First-principles data

With r²SCAN, we obtain for hexagonal intermetallic Pd2AgCu2In (space group P-6m2, #187) (4 GPa) a change in volume of -2.666 %.
Calculations on tetragonal Fe5B2Si (space group I4/mcm, #140) (12 GPa) with GGA-PBEsol yield a change in volume of -4.873 %.
Calculations on trigonal In3Se2S (space group P3m1, #156) (1.5 GPa) with HSE06+D3 yield a change in volume of -5.800 %.
With r²SCAN, we obtain for Ru5CoNi2 (space group I4/mmm) (at 4 GPa) a change in volume of -1.376 %.
With HSE, we obtain for rhombohedral ordered AlAs0.375Sb0.625 (space group R3m, #160) (2 GPa) a change in volume of -2.984 %.
Calculations on tetragonal intermetallic Mg2Sc2Co (space group I4/mmm, #139) (2 GPa) with GGA-PBEsol yield a change in volume of -3.102 %.
With r²SCAN, we obtain for tetragonal Sc5PSe4 (space group I4/m, #87) (4 GPa) a change in volume of -4.205 %.
With r²SCAN, we obtain for Sc8ZrN6 (space group R-3) (at 3 GPa) a change in volume of -2.147 %.
With r²SCAN, we obtain for hexagonal intermetallic ZnAu2Ga (space group P6_3/mmc, #194) (5 GPa) a change in volume of -3.792 %.
Calculations on rhombohedral titanium oxide (Ti3O) (space group R32, #155) (8 GPa) with r²SCAN yield a change in volume of -4.348 %.
With r²SCAN, we obtain for tetragonal yttrium tungsten oxide (YWO4) (space group I4_1/a, #88) (6 GPa) a change in volume of -4.255 %.
Calculations on triclinic In7N3Sb2As2 (space group P1, #1) (1 GPa) with r²SCAN yield a change in volume of -1.296 %.
With r²SCAN, we obtain for rhombohedral Hg7Se6Te (space group R3m, #160) (1.5 GPa) a change in volume of -2.860 %.
Calculations on tetragonal iron cobalt platinum nitride (FeCo2PtN) (space group P4/mmm, #123) (6 GPa) with GGA-PBEsol yield a change in volume of -2.183 %.
With GGA-PBEsol, we obtain for tetragonal intermetallic Ti2Co4CuRh (space group P4/mmm, #123) (5 GPa) a change in volume of -2.104 %.
Calculations on rhombohedral PbCd3S3Se (space group R3m, #160) (6 GPa) with HSE yield a change in volume of -9.392 %.
Calculations on tetragonal barium strontium tin oxide (Ba2SrSn2O7) (space group I4/mmm, #139) (15 GPa) with r²SCAN yield a change in volume of -8.855 %.
Calculations on reidite (ZrSiO4) (space group I41/a) (at 4 GPa) with HSE yield a change in volume of -1.548 %.
With r²SCAN, we obtain for tetragonal intermetallic Zr9Pd11 (space group I4/m, #87) (8 GPa) a change in volume of -4.803 %.
With r²SCAN, we obtain for TiAgAl3 (space group P3m1) (at 20 GPa) a change in volume of -14.12 %.
With r2SCAN+rVV10, we obtain for 2H-WTe2 (space group P63/mmc) (at 1 GPa) a change in volume of -2.529 %.
With r²SCAN, we obtain for tetragonal sodium iron phosphide (NaFeP) (space group P4/nmm, #129) (1.5 GPa) a change in volume of -2.366 %.
Calculations on rhombohedral molybdenum aluminum oxide (MoAlO2) (space group R-3m, #166) (4 GPa) with r²SCAN yield a change in volume of -1.787 %.
With r2SCAN+D3(BJ), we obtain for MgAu2F12 (space group P-4m2) (at 1.5 GPa) a change in volume of -4.901 %.